Simulation summary

Calculations on the gas-phase dissociative ionization e⁻ + GeMe2(tBu) → GeMe(tBu) + CH3⁺ + 2 e⁻ with PBE0-D3(BJ)//ωB97X-D3(BJ) (remark: not checked against measurements) yield a thermochemical threshold energy at 0 K of 12.18 eV.
Calculations on the gas-phase dissociative electron attachment e⁻ + Sn(NHMe)(NEtMe) → Sn(NEtMe) + NHMe⁻ with PBE0-D3(BJ)//ωB97X-D3(BJ) (remark: not checked against measurements) yield a thermochemical threshold energy at 0 K of 2.51 eV.
With CCSD(T)//ωB97X-D3(BJ), we obtain for the gas-phase dissociative electron attachment e⁻ + WH2F2 → WH2F⁻ + F (remark: not checked against measurements; a ground state's spin is unsure) a thermochemical threshold energy at 0 K of 4.67 eV.
Calculations on the gas-phase ion-pair formation e⁻ + α-terpinene → C7H9⁻ (SMILES CC1=CC=[C]CC1) + iPr⁺ + e⁻ (parent molecule: 1-isopropyl-4-methyl-1,3-cyclohexadiene) with B2GP-PLYP-D3(BJ)//ωB97X-D3(BJ) (remark: not checked against measurements) yield a thermochemical threshold energy at 0 K of 10.66 eV.
Calculations on the loss of Br⁻ from TeBr(NH₂) on gas-phase electron attachment to leave neutral Te(NH₂) with ωB97M-V//ωB97X-D3(BJ) (remark: not checked against measurements) yield a thermochemical threshold energy at 0 K of -1.05 eV.
Calculations on the gas-phase dissociative ionization e⁻ + AlCl(OtBu) → Al(OtBu)⁺ + Cl + 2 e⁻ with ωB97M-V//ωB97X-D3(BJ) (remark: not checked against measurements) yield a thermochemical threshold energy at 0 K of 11.44 eV.
Calculations on the gas-phase ion-pair formation e⁻ + Sn(CH2tBu)Cl3 → Sn(CH2tBu)Cl2⁺ + Cl⁻ + e⁻ with ωB97M-V//ωB97X-D3(BJ) (remark: not checked against measurements) yield a thermochemical threshold energy at 0 K of 7.54 eV.
With ωB97M-V//ωB97X-D3(BJ), we obtain for the gas-phase ion-pair formation e⁻ + SeOF4 → SeOF3⁺ + F⁻ + e⁻ (remark: not checked against measurements) a thermochemical threshold energy at 0 K of 9.98 eV.
With B2GP-PLYP-D3(BJ)//ωB97X-D3(BJ), we obtain for the gas-phase dissociative electron attachment e⁻ + WHCl → WCl + H⁻ (remark: not checked against measurements) a thermochemical threshold energy at 0 K of 2.46 eV.
Calculations on the gas-phase ion-pair formation e⁻ + AlMe(OH)2 → AlMe(OH)⁺ + OH⁻ + e⁻ with B2GP-PLYP-D3(BJ)//ωB97X-D3(BJ) (remark: not checked against measurements) yield a thermochemical threshold energy at 0 K of 10.33 eV.
With r²SCAN-D4//ωB97X-D3(BJ), we obtain for the gas-phase dissociative electron attachment e⁻ + CF3COMe → CF3C(O)CH2 + H⁻ (parent molecule: 1,1,1-trifluoroacetone) (remark: not checked against measurements) a thermochemical threshold energy at 0 K of 3.16 eV.
Calculations on the gas-phase dissociative ionization e⁻ + Sc(SH)2 → Sc(SH)⁺ + SH + 2 e⁻ with B2GP-PLYP-D3(BJ)//ωB97X-D3(BJ) (remark: not checked against measurements) yield a thermochemical threshold energy at 0 K of 10.20 eV.
Calculations on the gas-phase EI fragmentation GeH₂FCl + e⁻ → [GeHFCl]⁺ + H + 2e⁻ with PBE0-D3(BJ)//ωB97X-D3(BJ) (remark: not checked against measurements) yield a thermochemical threshold energy at 0 K of 11.88 eV.
With ωB97M-V//ωB97X-D3(BJ), we obtain for the gas-phase ion-pair formation e⁻ + Mo(CO)2(PMe3) → Mo(CO)2⁻ + PMe3⁺ + e⁻ (remark: not checked against measurements) a thermochemical threshold energy at 0 K of 8.99 eV.
With PBE0-D3(BJ)//ωB97X-D3(BJ), we obtain for the gas-phase dissociative electron attachment e⁻ + GaH2(NH2) → GaH(NH2)⁻ + H (remark: not checked against measurements) a thermochemical threshold energy at 0 K of 2.22 eV.
Calculations on the gas-phase dissociative ionization e⁻ + CH2NHMe → NHMe⁺ (rearranged) + CH2 + 2 e⁻ (parent molecule: methylaminomethyl radical) with ωB97M-V//ωB97X-D3(BJ) (remark: not checked against measurements) yield a thermochemical threshold energy at 0 K of 10.22 eV.